First-principles data

Compound, System, Functional, Shortest bond from adsorbate C to surface Ir [Å], C-N bond length within the adsorbate [Å]
CN on N-precovered Ir(111) (5.8 N/nm²), surface cell area 1.03 nm², rev-vdW-DF2, 1.96, 1.17